DFT results

DFT (r2SCAN) predicts that Na$_{5}$AgO$_{4}$ (space group No. 12) has a volume of 15 Å³ per atom.